DFT results

When Zn₄MnTe₅ (#156) is calculated with r2SCAN+rVV10, the Te 5p orbital occupancy per atom is 5.0 and the mean energy of the filled tellurium 5p states measured from the valence band edge is -2.58 eV.

When TlLaP₂S₆ (#14) is calculated with r2SCAN+rVV10, the effective mass of electrons is 3.80 m0.